Calculated properties

formula & system & functional & result \\
\hline
the product complex of the gas-phase ligand exchange NbF5 + Al(N(CH3)2)3 → Nb(N(CH3)2)F4 + Al(N(CH3)2)2F & singlet & ωB97X-D3(BJ) & Al-F distance (bond that the reaction forms) 1.68 Å; Al-F Mayer bond order (bond that the reaction forms) 1.10 \\
exit-channel complex of the gas-phase MoO$_2$F$_2$ + AlI$_3$ → MoO$_2$FI + AlFI$_2$ ligand exchange & 2S+1 = 1 & ωB97X-D3(BJ) & Al-F distance (bond that the reaction forms) 1.73 Å; Al-F Mayer bond order (bond that the reaction forms) 0.77 \\
ligand-exchange intermediate for WF6(g) + AlCl3(g) → WClF5(g) + AlCl2F(g) & on the singlet surface, new bonds made with the old ones still present & ωB97X-D3(BJ) & Al-F distance (bond that the reaction forms) 1.78 Å; Al-F Mayer bond order (bond that the reaction forms) 0.65 \\
the reactant complex of the gas-phase ligand exchange TiF4 + AlH(CH3)2 → TiHF3 + Al(CH3)2F & singlet & ωB97X-D3(BJ) & Al-F distance (bond that the reaction forms) 1.77 Å; Al-F Mayer bond order (bond that the reaction forms) 0.65 \\
gaseous AlFCl2 & name: dichlorofluoroaluminium & ωB97X-D3(BJ) & Al-F distance 1.638 Å; Al-Cl distance (center to ligand) 2.063 Å; Cl-Al-Cl angle 121 degrees; Cl-Al-F angle 119 degrees \\
gaseous AlF3(PMe3) & name: trifluoro(trimethylphosphine)aluminium & ωB97X-D3(BJ) & Al-F distance (center to ligand) 1.670 Å; Al-P distance 2.397 Å; F-Al-F angle 116 degrees; smallest F-Al-P angle 101 degrees; largest F-Al-P angle 102 degrees \\
gas-phase MoF$_6$···Al(C$_2$H$_5$)$_3$ adduct formed prior to ligand exchange to Mo(C$_2$H$_5$)F$_5$ and Al(C$_2$H$_5$)$_2$F & 2S+1 = 1 & ωB97X-D3(BJ) & Al-F distance (bond that the reaction forms) 2.24 Å; Al-F Mayer bond order (bond that the reaction forms) 0.10 \\
the transition state of the gas-phase ligand exchange SiF4 + Al(CH3)3 → SiF3CH3 + Al(CH3)2F & singlet path & ωB97X-D3(BJ) & Al-F distance (forming bond) 1.96 Å; Al-F Mayer bond order (forming bond) 0.36 \\
the reactant complex of the gas-phase ligand exchange WF6 + AlH3 → WHF5 + AlH2F & singlet & ωB97X-D3(BJ) & Al-F distance (bond that the reaction forms) 2.14 Å; Al-F Mayer bond order (bond that the reaction forms) 0.20 \\
reaction intermediate of NbF$_5$ + AlH(CH$_3$)$_2$ → NbHF$_4$ + Al(CH$_3$)$_2$F (ligand exchange, gas phase) & in the singlet state, with the new bonds and those yet to be cleaved & ωB97X-D3(BJ) & Al-F distance (bond that the reaction forms) 1.81 Å; Al-F Mayer bond order (bond that the reaction forms) 0.58 \\
transition structure for formation of WHF$_5$ and AlH$_2$F via gas-phase ligand exchange of WF$_6$ with AlH$_3$ & singlet pathway, elementary step 1 of 2 & ωB97X-D3(BJ) & Al-F distance (bond that the reaction forms) 2.01 Å; Al-F Mayer bond order (bond that the reaction forms) 0.30 \\
gas-phase ZrF$_4$···AlH(CH$_3$)$_2$ adduct formed prior to ligand exchange to ZrHF$_3$ and Al(CH$_3$)$_2$F & 2S+1 = 1 & ωB97X-D3(BJ) & Al-F distance (bond that the reaction forms) 1.80 Å; Al-F Mayer bond order (bond that the reaction forms) 0.61 \\
reaction intermediate of AlF$_3$ + AlI$_3$ → AlF$_2$I + AlFI$_2$ (ligand exchange, gas phase) & in the singlet state, with the new bonds and those yet to be cleaved & ωB97X-D3(BJ) & Al-F distance (bond that the reaction forms) 1.81 Å; Al-F Mayer bond order (bond that the reaction forms) 0.60 \\
activated complex through which RhF6 and AlCl3 exchange ligands in the gas phase to form RhClF5 and AlCl2F & quartet path, step 1 of 2 & ωB97X-D3(BJ) & Al-F distance (bond that the reaction forms) 1.74 Å; Al-F Mayer bond order (bond that the reaction forms) 0.81 \\
reaction intermediate of AlF$_3$ + BCl$_3$ → AlClF$_2$ + BCl$_2$F (ligand exchange, gas phase) & in the singlet state, with the new bonds and those yet to be cleaved & ωB97X-D3(BJ) & Al-F distance (bond that the reaction breaks) 1.83 Å; Al-F Mayer bond order (bond that the reaction breaks) 0.58; B-Cl distance (bond that the reaction breaks) 2.06 Å; B-Cl Mayer bond order (bond that the reaction breaks) 0.68; Al-Cl distance (bond that the reaction forms) 2.21 Å; Al-Cl Mayer bond order (bond that the reaction forms) 0.79 \\
exit-channel complex of the gas-phase MoF$_6$ + Al(C$_2$H$_5$)$_3$ → Mo(C$_2$H$_5$)F$_5$ + Al(C$_2$H$_5$)$_2$F ligand exchange & 2S+1 = 1 & ωB97X-D3(BJ) & Al-F distance (bond that the reaction forms) 1.81 Å; Al-F Mayer bond order (bond that the reaction forms) 0.57 \\
exit-channel complex of the gas-phase MoF$_6$ + Al(CH$_3$)$_3$ → Mo(CH$_3$)F$_5$ + Al(CH$_3$)$_2$F ligand exchange & 2S+1 = 1 & ωB97X-D3(BJ) & Al-F distance (bond that the reaction forms) 1.82 Å; Al-F Mayer bond order (bond that the reaction forms) 0.55 \\
the first transition state in the aqueous cleavage of the Al-F bond of [AlF(H2O)4-F]⁺ by F⁻ & 3 further explicit waters, etchant at 1 mol/L, a path on which the metal first binds the new group; at this point: Al-F forms & B3LYP-D4/C-PCM & Al-F distance (bond to the leaving group) 1.721 Å; magnitude of the imaginary frequency 116 cm-1; Al-F distance (forming bond) 2.786 Å; angle between the forming bond and the bond to the leaving group 177 degrees \\
first transition state in the aqueous cleavage of the Al-F bond of AlF2(H2O)3-F by F⁻ & 3 further explicit waters, etchant at 1 mol/L, a path on which the metal first binds the new group; at this point: Al-F forms & B3LYP-D4/C-PCM & Al-F distance (bond to the leaving group) 1.734 Å; magnitude of the imaginary frequency 98 cm-1; Al-F distance (forming bond) 2.762 Å; angle between the forming bond and the bond to the leaving group 178 degrees \\
post-reaction complex of the ligand exchange InF3 + Al(CH3)2Cl → InClF2 + Al(CH3)2F in the gas phase & in the singlet electronic state & ωB97X-D3(BJ) & Al-F distance (bond that the reaction forms) 1.66 Å; Al-F Mayer bond order (bond that the reaction forms) 1.10 \\
reaction intermediate of TiF$_4$ + AlI$_3$ → TiF$_3$I + AlFI$_2$ (ligand exchange, gas phase) & in the singlet state, with the new bonds and those yet to be cleaved & ωB97X-D3(BJ) & Al-F distance (bond that the reaction forms) 1.75 Å; Al-F Mayer bond order (bond that the reaction forms) 0.73 \\
the product complex of the gas-phase ligand exchange AlF3 + Al(CH3)2Cl → AlClF2 + Al(CH3)2F & singlet & ωB97X-D3(BJ) & Al-F distance (bond that the reaction breaks) 1.78 Å; Al-F Mayer bond order (bond that the reaction breaks) 0.68; Al-Cl distance (bond that the reaction breaks) 4.22 Å; Al-Cl Mayer bond order (bond that the reaction breaks) 0.00; Al-Cl distance (bond that the reaction forms) 2.07 Å; Al-Cl Mayer bond order (bond that the reaction forms) 1.22 \\
exit-channel complex of the gas-phase HfF$_4$ + Al(C$_2$H$_5$)$_3$ → Hf(C$_2$H$_5$)F$_3$ + Al(C$_2$H$_5$)$_2$F ligand exchange & 2S+1 = 1 & ωB97X-D3(BJ) & Al-F distance (bond that the reaction forms) 1.82 Å; Al-F Mayer bond order (bond that the reaction forms) 0.58 \\
exit-channel complex of the gas-phase WF$_6$ + Al(CH$_3$)$_2$Cl → WClF$_5$ + Al(CH$_3$)$_2$F ligand exchange & 2S+1 = 1 & ωB97X-D3(BJ) & Al-F distance (bond that the reaction forms) 1.83 Å; Al-F Mayer bond order (bond that the reaction forms) 0.55 \\
the transition state of the gas-phase ligand exchange MoO2F2 + AlH3 → MoH(O)2F + AlH2F & singlet path, step 2 of 2 & ωB97X-D3(BJ) & Al-F distance (bond that the reaction forms) 1.72 Å; Al-F Mayer bond order (bond that the reaction forms) 0.80 \\
gaseous AlFBr⁻ & singlet, anion of: bromofluoroaluminium & ωB97X-D3(BJ) & Al-F distance 1.719 Å; Al-Br distance 2.504 Å; Br-Al-F angle 98 degrees \\
the gas-phase insertion AlF3 + SiH2 → Al(SiH2F)F2 & - & ωB97X-D3(BJ) & Al-F distance (broken bond, in the product) 3.33 Å; Al-F Mayer bond order (broken bond, in the product) 0.02; Al-Si distance (new bond in the product) 2.43 Å; Al-Si Mayer bond order (new bond in the product) 0.95; Si-F distance (new bond in the product) 1.61 Å; Si-F Mayer bond order (new bond in the product) 1.06 \\
post-reaction complex of the ligand exchange NbF5 + AlCl3 → NbClF4 + AlCl2F in the gas phase & in the singlet electronic state & ωB97X-D3(BJ) & Al-F distance (bond that the reaction forms) 1.78 Å; Al-F Mayer bond order (bond that the reaction forms) 0.66 \\
gas-phase MoF$_6$···AlH(CH$_3$)$_2$ adduct formed prior to ligand exchange to MoHF$_5$ and Al(CH$_3$)$_2$F & 2S+1 = 1 & ωB97X-D3(BJ) & Al-F distance (bond that the reaction forms) 2.21 Å; Al-F Mayer bond order (bond that the reaction forms) 0.13 \\
gaseous AlF3(PH3) & - & PBE0-D3(BJ) & Al-F distance (centre to ligand) 1.652 Å; Al-P distance (centre to ligand) 2.490 Å; intrinsic atomic orbital charge on the central Al 1.55 e; Bader charge on the central Al 2.54 e \\
reaction intermediate of ZrF$_4$ + AlH(CH$_3$)$_2$ → ZrHF$_3$ + Al(CH$_3$)$_2$F (ligand exchange, gas phase) & in the singlet state, with the new bonds and those yet to be cleaved & ωB97X-D3(BJ) & Al-F distance (bond that the reaction forms) 1.82 Å; Al-F Mayer bond order (bond that the reaction forms) 0.57 \\
gas-phase PtF$_6$···AlH(CH$_3$)$_2$ adduct formed prior to ligand exchange to PtHF$_5$ and Al(CH$_3$)$_2$F & triplet multiplicity & ωB97X-D3(BJ) & Al-F distance (bond that the reaction forms) 1.83 Å; Al-F Mayer bond order (bond that the reaction forms) 0.68 \\